| formula | symmetry | theory | remark | result |
|---|---|---|---|---|
| tetragonal SrAlPt<sub>2</sub>Sn | #119 | PET-MAD-S 1.6 (machine-learned potential) | - | shear modulus (Hill average) 30.85 GPa; Young's modulus (Hill average) 83.71 GPa; elastic constant C11 126.3 GPa; elastic constant C12 70.46 GPa; elastic constant C13 86.88 GPa; elastic constant C33 142.2 GPa |
| tetragonal WNb<sub>2</sub>Mo<sub>3</sub> | #123 | PET-OMAD-S (machine-learned potential) | - | shear modulus (Hill average) 78.71 GPa; Young's modulus (Hill average) 211.6 GPa; elastic constant C11 372.4 GPa; elastic constant C12 155.3 GPa; elastic constant C13 152.3 GPa; elastic constant C33 368.7 GPa |
| trigonal Co<sub>2</sub>InGe<sub>2</sub> | #164 | PET-OMat-S (machine-learned potential) | - | shear modulus (Hill average) 33.68 GPa; Young's modulus (Hill average) 92.03 GPa; elastic constant C11 142.8 GPa; elastic constant C12 84.36 GPa; elastic constant C13 74.71 GPa; elastic constant C33 333.9 GPa |
| HfZrRh2Sb2 | R3m | PET-MAD-S 1.6+D3(BJ) (machine-learned potential) | - | shear modulus (Hill average) 64.62 GPa; Young's modulus (Hill average) 168.7 GPa; elastic constant C11 232.4 GPa; elastic constant C12 102.5 GPa; elastic constant C13 99.15 GPa; elastic constant C33 233.8 GPa |
| monoclinic BaSrAu<sub>2</sub>Si<sub>4</sub>P<sub>6</sub> | #6 | SevenNet-0 (machine-learned potential) | - | shear modulus (Hill average) 10.11 GPa; Young's modulus (Hill average) 27.45 GPa; highest zone-centre vibration of the computed cell 474.6 cm⁻¹; energy of mixing from BaAuSi2P3 and SrAuSi2P3 in the P21/m structure 2.225 meV/atom; Poisson's ratio (Hill average) 0.357; longitudinal speed of sound in a polycrystal 3.158 km/s |
| tetragonal Al<sub>4</sub>PN<sub>2</sub>Sb | #115 | MACE-MPA-0 (machine-learned potential) | - | shear modulus (Hill average) 42.29 GPa; Young's modulus (Hill average) 113.1 GPa; elastic constant C11 158.0 GPa; elastic constant C12 90.81 GPa; elastic constant C13 95.91 GPa; elastic constant C33 161.7 GPa |
| PrInSe2 | Amm2 | PET-OMat-S (machine-learned potential) | - | shear modulus (Hill average) 29.49 GPa; Young's modulus (Hill average) 75.12 GPa; Poisson's ratio (Hill average) 0.273; longitudinal speed of sound in a polycrystal 3.812 km/s; transverse speed of sound in a polycrystal 2.129 km/s; elastic Debye temperature 237.0 K |
| hexagonal CaRu<sub>3</sub>SnGe | #187 | HSE06 | doubtful | shear modulus (Hill average) 66.71 GPa; Young's modulus (Hill average) 171.7 GPa; elastic constant C11 182.9 GPa; elastic constant C12 71.41 GPa; elastic constant C13 118.0 GPa; elastic constant C33 300.6 GPa |
| tetragonal B<sub>5</sub>N<sub>4</sub>As | #119 | SevenNet-l3i5 (machine-learned potential) | doubtful: it relaxed to a cell whose proportions differ from the given one's by over 8% | shear modulus (Hill average) 138.1 GPa; Young's modulus (Hill average) 356.6 GPa; elastic constant C11 620.4 GPa; elastic constant C12 109.1 GPa; elastic constant C13 201.9 GPa; elastic constant C33 350.0 GPa |
| tetragonal SrIrFeB<sub>2</sub> | #119 | MACE-MPA-0 (machine-learned potential) | - | shear modulus (Hill average) 50.80 GPa; Young's modulus (Hill average) 127.7 GPa; elastic constant C11 204.1 GPa; elastic constant C12 25.79 GPa; elastic constant C13 45.77 GPa; elastic constant C33 148.4 GPa |
| orthorhombic Hf<sub>3</sub>TaCN<sub>3</sub> | #47 | MACE-MPA-0 (machine-learned potential) | - | shear modulus (Hill average) 149.9 GPa; Young's modulus (Hill average) 386.4 GPa; Poisson's ratio (Hill average) 0.289; longitudinal speed of sound in a polycrystal 6.040 km/s; transverse speed of sound in a polycrystal 3.292 km/s; elastic Debye temperature 483.4 K |
| CaAg3Ge | P4mm | PET-OMat-S (machine-learned potential) | - | shear modulus (Hill average) 17.43 GPa; Young's modulus (Hill average) 47.54 GPa; elastic constant C11 66.08 GPa; elastic constant C12 44.99 GPa; elastic constant C13 57.78 GPa; elastic constant C33 93.20 GPa |
| orthorhombic Ta<sub>3</sub>W<sub>4</sub>Ti | #25 | PET-OMAD-S (machine-learned potential) | - | shear modulus (Hill average) 86.20 GPa; Young's modulus (Hill average) 229.6 GPa; Poisson's ratio (Hill average) 0.332; longitudinal speed of sound in a polycrystal 4.549 km/s; transverse speed of sound in a polycrystal 2.283 km/s; elastic Debye temperature 298.6 K |
| rhombohedral Hf<sub>2</sub>TiN<sub>2</sub> | #166 | PBEsol | - | shear modulus (Hill average) 118.5 GPa; Young's modulus (Hill average) 298.4 GPa; elastic constant C11 370.8 GPa; elastic constant C12 74.01 GPa; elastic constant C13 150.4 GPa; elastic constant C33 384.6 GPa |
| rhombohedral MnSc<sub>2</sub>O | #160 | SevenNet-l3i5 (machine-learned potential) | doubtful: it relaxed to a cell whose proportions differ from the given one's by over 8% | shear modulus (Hill average) 49.01 GPa; Young's modulus (Hill average) 134.3 GPa; elastic constant C11 288.1 GPa; elastic constant C12 176.2 GPa; elastic constant C13 121.5 GPa; elastic constant C33 195.3 GPa |
| monoclinic Sc<sub>6</sub>Se<sub>3</sub>TeO<sub>2</sub> | #12 | SevenNet-l3i5 (machine-learned potential) | - | shear modulus (Hill average) 48.13 GPa; Young's modulus (Hill average) 125.3 GPa; highest zone-centre vibration of the computed cell 422.5 cm⁻¹; energy of mixing from Sc2SeTe and Sc2SeO in the R-3m structure 78.71 meV/atom; Poisson's ratio (Hill average) 0.301; longitudinal speed of sound in a polycrystal 5.748 km/s |
| HfV2PtS8 | C2/m | SevenNet-0 (machine-learned potential) | - | shear modulus (Hill average) 13.72 GPa; Young's modulus (Hill average) 36.27 GPa; Poisson's ratio (Hill average) 0.322; longitudinal speed of sound in a polycrystal 3.171 km/s; transverse speed of sound in a polycrystal 1.625 km/s; elastic Debye temperature 201.4 K |
| trigonal Zr<sub>3</sub>NbAl<sub>2</sub>C<sub>2</sub> | #156 | PET-OMat-S (machine-learned potential) | - | shear modulus (Hill average) 89.67 GPa; Young's modulus (Hill average) 218.4 GPa; elastic constant C11 250.0 GPa; elastic constant C12 73.20 GPa; elastic constant C13 68.34 GPa; elastic constant C33 242.2 GPa |
| monoclinic NaHfZrN<sub>3</sub> | #12 | MACE-MPA-0 (machine-learned potential) | - | shear modulus (Hill average) 71.41 GPa; Young's modulus (Hill average) 180.2 GPa; highest zone-centre vibration of the computed cell 599.6 cm⁻¹; energy of mixing from NaHf2N3 and NaZr2N3 in the P-3m1 structure 5.607 meV/atom; Poisson's ratio (Hill average) 0.262; longitudinal speed of sound in a polycrystal 5.574 km/s |
| Ta2MoCN2 | Ama2 | SevenNet-l3i5 (machine-learned potential) | - | shear modulus (Hill average) 77.36 GPa; Young's modulus (Hill average) 213.3 GPa; Poisson's ratio (Hill average) 0.379; longitudinal speed of sound in a polycrystal 5.756 km/s; transverse speed of sound in a polycrystal 2.543 km/s; elastic Debye temperature 378.4 K |
| orthorhombic WMoRu<sub>2</sub> | #47 | PET-OMAD-S (machine-learned potential) | - | shear modulus (Hill average) 106.7 GPa; Young's modulus (Hill average) 286.2 GPa; Poisson's ratio (Hill average) 0.342; longitudinal speed of sound in a polycrystal 5.661 km/s; transverse speed of sound in a polycrystal 2.775 km/s; elastic Debye temperature 381.0 K |
| KB2NbO6 | R-3 | SevenNet-l3i5 (machine-learned potential) | - | shear modulus (Hill average) 29.75 GPa; Young's modulus (Hill average) 73.10 GPa; elastic constant C11 164.1 GPa; elastic constant C12 12.54 GPa; elastic constant C13 23.61 GPa; elastic constant C33 38.53 GPa |
| orthorhombic MgPbPAs | #24 | PBEsol | - | shear modulus (Hill average) 19.66 GPa; Young's modulus (Hill average) 51.97 GPa; Poisson's ratio (Hill average) 0.321; longitudinal speed of sound in a polycrystal 3.833 km/s; transverse speed of sound in a polycrystal 1.966 km/s; elastic Debye temperature 217.1 K |
| TaIrSi | F-43m | PET-MAD-S 1.6 (machine-learned potential) | - | shear modulus (Hill average) 90.67 GPa; Young's modulus (Hill average) 237.5 GPa; elastic constant C11 297.2 GPa; elastic constant C12 163.9 GPa; elastic constant C44 111.4 GPa; Poisson's ratio (Hill average) 0.310 |
| Cd2BeSSe2 | P3m1 | MACE-MPA-0 (machine-learned potential) | - | shear modulus (Hill average) 16.08 GPa; Young's modulus (Hill average) 43.67 GPa; elastic constant C11 74.88 GPa; elastic constant C12 38.01 GPa; elastic constant C13 33.11 GPa; elastic constant C33 108.8 GPa |
| tetragonal MnPtCu<sub>2</sub> | #139 | PET-OMat-S (machine-learned potential) | - | shear modulus (Hill average) 60.94 GPa; Young's modulus (Hill average) 160.6 GPa; elastic constant C11 198.4 GPa; elastic constant C12 129.7 GPa; elastic constant C13 120.2 GPa; elastic constant C33 188.8 GPa |
| tetragonal MgHgSi<sub>2</sub>P<sub>4</sub> | #82 | PBEsol | - | shear modulus (Hill average) 37.21 GPa; Young's modulus (Hill average) 96.78 GPa; elastic constant C11 119.9 GPa; elastic constant C12 61.94 GPa; elastic constant C13 65.84 GPa |
| monoclinic AlB<sub>3</sub>P<sub>3</sub>As | #6 | SG4 | - | shear modulus (Hill average) 86.80 GPa; Young's modulus (Hill average) 213.6 GPa; Poisson's ratio (Hill average) 0.230; Vickers hardness (empirical estimate) 13.11 GPa; longitudinal speed of sound in a polycrystal 8.576 km/s; transverse speed of sound in a polycrystal 5.076 km/s |
| monoclinic SnGeSi<sub>8</sub> | #8 | PBEsol | - | shear modulus (Hill average) 54.60 GPa; Young's modulus (Hill average) 134.5 GPa; highest zone-centre vibration of the computed cell 491.9 cm⁻¹; energy of mixing from GeSi4 and SnSi4 in the C2/m structure 4.407 meV/atom; Poisson's ratio (Hill average) 0.232; Vickers hardness (empirical estimate) 8.244 GPa |
| CdHg2Zn2Te5 | R3m | Stillinger-Weber (force field) | - | shear modulus (Hill average) 18.01 GPa; Young's modulus (Hill average) 47.95 GPa; elastic constant C11 77.23 GPa; elastic constant C12 37.18 GPa; elastic constant C13 31.82 GPa; elastic constant C33 71.02 GPa |
| tetragonal Cu<sub>2</sub>InBSe<sub>4</sub> | #82 | PET-OMAD-S (machine-learned potential) | - | shear modulus (Hill average) 30.05 GPa; Young's modulus (Hill average) 79.40 GPa; highest zone-centre vibration of the computed cell 519.0 cm⁻¹; energy of mixing from CuInSe2 and CuBSe2 in the I-42d structure 27.16 meV/atom; Poisson's ratio (Hill average) 0.321; longitudinal speed of sound in a polycrystal 4.413 km/s |
| rhombohedral MgIn<sub>2</sub>SiO<sub>6</sub> | #148 | PBE0 | - | shear modulus (Hill average) 100.6 GPa; Young's modulus (Hill average) 249.9 GPa; elastic constant C11 345.4 GPa; elastic constant C12 126.8 GPa; elastic constant C13 56.56 GPa; elastic constant C33 299.2 GPa |